H trapped at a vacancy of Al in RhAl in Pm-3m (H next to 2 Rh and 1 Al) was studied in r²SCAN, where its shortest H-Rh interatomic distance equals 1.76 Å, its shortest H-Al interatomic distance equals 2.05 Å and its off-centre distance of hydrogen from the closest ideal aluminum site (vacated) equals 1.21 Å.